Simulation summary

formula & case & method & remark & energy change of reaction from isolated reactants to adsorbed products [eV] \\
\hline
OH-terminated monoclinic HfO$_2$(-111) (2.3 terminal and 2.3 bridging OH nm⁻²) & reaction [C4H9S]* + MoO2Cl2 → Cl* + [C4H9S]MoO2Cl at a full inhibitor layer of butanethiol (bound by BuSH + OH* → C4H9S* + H2O; 3.8 per nm²), supercell area of 1.31 nm² & optB88-vdW//r²SCAN+rVV10 & not checked against measurements; in the adsorbed product the ligand only bridges to the surface & -1.19 \\